magnesium telluride, film, in (010) orientation,, ca. 14 Å thick by DFT (PBEsol) → electron affinity χ 3.4 eV
RbCuC2 (P4_2/mmc), potassium atom occupying a rubidium lattice site, 1 of 8 replaced by r2SCAN meta-GGA → unit cell dimension a 4.891 Å, c 8.238 Å, ⟨dNN⟩ (dopant site, 8-fold coordination) 3.186 Å, change in average atomic volume -1.199 %
Sc4Rh2CoPd (R-3m) by HSE06 hybrid DFT (remark: doubtful: it includes the strain energy of another functional's geometry) → heat of formation -0.9 eV atom⁻¹
copper iodide (P-3m1), two-dimensional crystal, 2-layer stack by v2-sregTM → orientationally averaged effective hole mass (harmonic average) 0.586 m₀
CdZn3S2Se2 (Amm2), arsenic atom occupying a sulfur lattice site (next to 2 Cd and 2 Zn), As doping level: 12.5% by r2SCAN meta-GGA (remark: doubtful) → total magnetic moment per cell 0.332 Bohr magnetons, maximum local spin moment 0.076 Bohr magnetons
Nb5Te4 (I4/m), Cd substituting for Nb (12-fold site), 1 in 15 by DFT (PBEsol) → density of states within about 0.4 eV of the Fermi energy 0.682 states/eV per atom
La2Ni4P3 (I-4m2), (100) surface, 7.9 Å film by r2SCAN+rVV10 → E_surf 1.7 J/m2
Nb2Rh9Zn (P4/mmm), neutral zinc-on-niobium antisite, 48-atom supercell by r2SCAN meta-GGA → average nearest-neighbor outward relaxation at the defect site -0.007 Å, maximum host-atom displacement 0.041 Å
strontium metasilicate (Pm-3m) by MN12-SX → calculated widest gap in the density of states around EF 5.493 eV, calculated E_LUMO − E_HOMO 5.493 eV
YTOS (I4/mmm), (101) facet, 3.7 Å thin film by DFT (PBEsol) → valence band maximum below the vacuum level 5.9 eV
CuAlSTe (Cc) by WC (remark: doubtful) → electron band mass 0.16 m₀
HgZn4SSe4 (F222) by Stillinger-Weber (force field) → cell volume per atom 23 Å³/atom
GaSi3C3N (Pm), neutral gallium vacancy, 32-atom supercell, elemental reference states by r2SCAN+rVV10 (remark: doubtful: it includes the strain energy of another functional's geometry) → defect formation energy 5.9 eV
Cd3Zn3S5Se (P1), lithium atom occupying a zinc lattice site (site 1 of 3), 1 of 6 replaced by vdW-DF-C09 (remark: doubtful: it includes the strain energy of another functional's geometry) → substitution energy -0.1 eV
HP-LaPdSn, (10-10) facet, 19.7 Å thin film by r2SCAN+SOC → E_surf 1.1 J/m2
Ag3Cu (P4/nmm), (100) surface, 5.7 Å film by PET-OMAD-S (machine-learned potential) → E_surf 1.3 J/m2
Mg3La4Y (P4/mmm), strontium atom occupying a lanthanum lattice site (13-fold site), 1 of 16 replaced by HSE12s → density of states within about 0.4 eV of the Fermi energy 1.033 states/eV per atom
In4Te3S (Fmm2) by HSE06 hybrid DFT → calculated VBM–CBM gap 0.4 eV
ZrMo4 (I4/m) by DFT (PBEsol) → density of states within about 0.2 eV of the Fermi energy 0.570 states/eV per atom
Zr4InTe8 (R-3m), neutral indium-on-tellurium antisite (3-fold site), 26-atom supercell by r2SCAN meta-GGA → density of states within about 0.4 eV of the Fermi energy 0.490 states/eV per atom
Sr2TiOsO6 (Fm-3m), F substituting for O, 1 in 18 by HSE06 hybrid DFT (remark: doubtful: the cell isn't fully relaxed) → substitution energy -1.3 eV
InGa3Al2N6 (C2) by PET-OMAD-S (machine-learned potential) → heat of formation -0.8 eV atom⁻¹
Ti2ZnAl3 (P6_3/mmc), neutral aluminum-on-zinc antisite, 36-atom supercell by HSE06 hybrid DFT → density of states within about 0.4 eV of the Fermi energy 0.437 states/eV per atom
MgLa2Cu4Si3 (P-4m2), Ca substituting for Mg, 1 in 4 by r2SCAN meta-GGA → unit cell dimension a 4.207 Å, c 10.20 Å, ⟨dNN⟩ (dopant site, 4-fold coordination) 2.673 Å, change in average atomic volume 1.446 %
Cs2Au2SnS4 (Fddd), neutral gold vacancy, 36-atom supercell by PBE0 → total magnetic moment per cell 1 Bohr magnetons, maximum local spin moment 0.326 Bohr magnetons
ScIn3Ga4O12 (C2/m) by HISS+SOC (remark: doubtful: it includes the strain energy of another functional's geometry) → energy relative to the composition-weighted average of InGaO3 and ScGaO3 in their P63/mmc forms 6.500 meV/atom
In7P6As (P1), tin atom occupying a phosphorus lattice site (site 1 of 3), 1 of 18 replaced by r2SCAN meta-GGA → unit cell dimension a 5.961 Å, unit-cell edge length b 7.300 Å, c 9.458 Å, ⟨dNN⟩ (dopant site, 4-fold coordination) 2.734 Å, change in average atomic volume 1.589 %
BaAu2GaGe (P4/nmm) by PET-OMat-S (machine-learned potential) → polycrystalline shear modulus in the Voigt-Reuss-Hill approximation 20.76 GPa, Young's modulus E in the Hill approximation 55.79 GPa, elastic stiffness c11 92.29 GPa, elastic stiffness c12 29.27 GPa, elastic stiffness c13 53.52 GPa, elastic stiffness c33 80.89 GPa
V2CoGa (P4/mmm), aluminum atom occupying a cobalt lattice site, 1 of 8 replaced by DFT (PBEsol) → density of states within about 0.4 eV of the Fermi energy 1.042 states/eV per atom, near-EF spin polarization -0.54 %, total magnetic moment per cell 2.529 Bohr magnetons, maximum local spin moment 0.623 Bohr magnetons
Fe3Pt6Mn2Ni (C2/m) by DFT (PBEsol) (remark: not the ground state) → density of states within about 0.4 eV of the Fermi energy 1.003 states/eV per atom, near-EF spin polarization -23.29 %, polycrystalline shear modulus in the Voigt-Reuss-Hill approximation 97.95 GPa, Young's modulus E in the Hill approximation 255.1 GPa, ω_max(Γ) of the simulation cell 258.2 cm⁻¹, maximum local spin moment 3.254 Bohr magnetons
CaIn5O8 (F-43m), lead atom occupying an indium lattice site (4-fold site), 1 of 20 replaced by HSE06 hybrid DFT (remark: doubtful) → substitution energy 0.0 eV
Ta3In (Pm-3n), silver atom occupying an indium lattice site, 1 of 8 replaced by SG4 → density of states within about 0.4 eV of the Fermi energy 1.207 states/eV per atom